CoMoN₂ (cobalt molybdenum nitride) (P6₃/mmc) | AM05 | average DOS within approximately ±0.2 eV of the Fermi level: 0.746 states/eV per atom | spin polarization around the Fermi energy: -70.48 % | highest spin magnetic moment among all atomic sites: 2.319 μ_B
intermetallic Mg₂Y₂CuAu₃ (I4mm) | DFT-PBEsol | average DOS within approximately ±0.2 eV of the Fermi level: 0.521 states/eV per atom | VRH shear modulus G: 32.29 GPa | Young's modulus (Voigt–Reuss–Hill average): 85.97 GPa | stiffness matrix element C11: 138.0 GPa | stiffness matrix element C12: 36.97 GPa | stiffness matrix element C13: 73.35 GPa
TaWS₂Se₂ (P3m1), (0001) in-plane biaxial strain of +2% | HSEsol | average DOS within approximately ±0.2 eV of the Fermi level: 0.363 states/eV per atom
intermetallic VNi₂Ga (Fm-3m) | DFT (LDA) | average DOS within approximately ±0.2 eV of the Fermi level: 0.892 states/eV per atom | average band velocity magnitude at E_F: 2.324 10⁵ m/s | VRH shear modulus G: 40.94 GPa | Young's modulus (Voigt–Reuss–Hill average): 115.8 GPa | stiffness matrix element C11: 229.9 GPa | stiffness matrix element C12: 223.7 GPa
Ta (Pm-3n) | LDA (VWN) | average DOS within approximately ±0.2 eV of the Fermi level: 1.105 states/eV per atom
Pt₂Te (platinum telluride) (P6₃/mmc), +4.5% [1-100] uniaxial strain | DFT-HSE06 | average DOS within approximately ±0.2 eV of the Fermi level: 0.429 states/eV per atom | strain-induced change in total energy: 13.37 meV/atom | σ (uniaxial, tension positive): 4.969 GPa
ZnRuAs (zinc ruthenium arsenide) (P-62m) | optB88-vdW | average DOS within approximately ±0.2 eV of the Fermi level: 0.532 states/eV per atom
V6WMo (Amm2) | DFT-r2SCAN | average DOS within approximately ±0.2 eV of the Fermi level: 1.286 states/eV per atom
CaNiSi₂ (calcium nickel silicide) (R-3m) | r²SCAN+rVV10 | average DOS within approximately ±0.2 eV of the Fermi level: 0.279 states/eV per atom | average band velocity magnitude at E_F: 7.153 10⁵ m/s | direction-averaged ω_p: 4.902 eV | intraband plasma frequency ω_p (E ∥ ab): 5.367 eV | ħω_p,c: 3.804 eV | directionally averaged resistivity–mean free path product: 15.85 10⁻¹⁶ Ω m²
MoRuIrO₆ (molybdenum ruthenium iridium oxide) (P3m1), (0001) plane strained biaxially by +1%, remaining dimensions unchanged | HSE12s | average DOS within approximately ±0.2 eV of the Fermi level: 0.166 states/eV per atom | spin polarization around the Fermi energy: 29.96 % | highest spin magnetic moment among all atomic sites: 1.414 μ_B | strain-induced change in total energy: 4.680 meV/atom | average in-plane normal stress (+ tensile, − compressive): 7.776 GPa
intermetallic TaIr (Cmcm) | DFT-r2SCAN | average DOS within approximately ±0.2 eV of the Fermi level: 0.532 states/eV per atom | average band velocity magnitude at E_F: 3.981 10⁵ m/s | direction-averaged ω_p: 4.072 eV | directionally averaged resistivity–mean free path product: 14.29 10⁻¹⁶ Ω m² | E − E(P4/mmm): -3.30 meV/atom
NbPt₂S₂Se₄ (P3m1) | optB88-vdW | average DOS within approximately ±0.2 eV of the Fermi level: 0.314 states/eV per atom
WV3C4 (Amm2) | DFT-r2SCAN | average DOS within approximately ±0.2 eV of the Fermi level: 0.710 states/eV per atom
Fe₃CoNi₂Ge₂ (iron cobalt nickel germanide) (Fmmm) | DFT-PBEsol | average DOS within approximately ±0.2 eV of the Fermi level: 0.885 states/eV per atom | spin polarization around the Fermi energy: -62.64 % | VRH shear modulus G: 77.60 GPa | Young's modulus (Voigt–Reuss–Hill average): 207.1 GPa | highest spin magnetic moment among all atomic sites: 2.200 μ_B | Poisson's ratio from the Hill-averaged bulk and shear moduli: 0.334
Nb₂Ge₃ (niobium germanide) (I4/mmm) | DFT-r2SCAN | average DOS within approximately ±0.2 eV of the Fermi level: 0.470 states/eV per atom | direction-averaged ω_p: 3.836 eV | intraband plasma frequency ω_p (E ∥ ab): 3.077 eV | ħω_p,c: 5.021 eV | directionally averaged resistivity–mean free path product: 18.30 10⁻¹⁶ Ω m² | ρ_0λ within the basal plane: 23.96 10⁻¹⁶ Ω m²
B19 MoPt, +1% [001] uniaxial strain, lateral dimensions fixed | DFT-PBEsol | average DOS within approximately ±0.2 eV of the Fermi level: 0.732 states/eV per atom | average band velocity magnitude at E_F: 3.731 10⁵ m/s | strain-induced change in total energy: 2.341 meV/atom | σ (uniaxial, tension positive): 5.049 GPa
Ba₂Ir₂CuRhB₄ (C222) | SCAN+rVV10 | average DOS within approximately ±0.2 eV of the Fermi level: 0.419 states/eV per atom
intermetallic WRuCu₂ (I-4m2) | PBEsol+SOC | average DOS within approximately ±0.2 eV of the Fermi level: 0.483 states/eV per atom
intermetallic MoCo₅ (Cmmm) | BLYP | average DOS within approximately ±0.2 eV of the Fermi level: 1.343 states/eV per atom | spin polarization around the Fermi energy: -19.51 % | highest spin magnetic moment among all atomic sites: 0.998 μ_B
intermetallic RhCo₅ (P4/mmm) | DFT-r2SCAN | average DOS within approximately ±0.2 eV of the Fermi level: 0.789 states/eV per atom | spin polarization around the Fermi energy: -58.58 % | highest spin magnetic moment among all atomic sites: 2.044 μ_B
Os2N (P63/mmc) | DFT-PBEsol | average DOS within approximately ±0.2 eV of the Fermi level: 0.647 states/eV per atom
intermetallic HfAgGa₂ (P4/mmm), in the NbAgGa₂ lattice | DFT-HSE06 | average DOS within approximately ±0.2 eV of the Fermi level: 0.236 states/eV per atom
MoNbAl2 (P4/mmm), on the lattice of TiNbAl2 | DFT-r2SCAN | average DOS within approximately ±0.2 eV of the Fermi level: 0.660 states/eV per atom | direction-averaged ω_p: 6.532 eV | intraband plasma frequency ω_p (E ∥ ab): 6.702 eV | ħω_p,c: 6.177 eV | directionally averaged resistivity–mean free path product: 8.105 10⁻¹⁶ Ω m² | ρ_0λ within the basal plane: 7.421 10⁻¹⁶ Ω m²
HfV2S2Se4 (P3m1) | DFT (LDA) | average DOS within approximately ±0.2 eV of the Fermi level: 0.509 states/eV per atom | spin polarization around the Fermi energy: 34.07 % | highest spin magnetic moment among all atomic sites: 1.046 μ_B